Calculated properties

| Crystal | System | Functional | Remark | Lowest of the three local vibrational mode (LVM) frequencies of C in the frozen host [cm^-1] | C local vibrational mode (LVM) frequency (middle of three, fixed host) [cm^-1] | C vibrational frequency (frozen host, highest of three modes) [cm^-1] |
|---|---|---|---|---|---|---|
| an extra C atom in amorphous W64B20N16 | in one cell, at the most stable site, with nearby atoms B 1.63, W 2.22, W 2.23, W 2.28, W 2.32, W 2.33, W 2.33 Å away | r2SCAN | a most stable site has a host atom moved to another place, and a lower one may have been missed; a learned potential made the glass | 477 | 571 | 687 |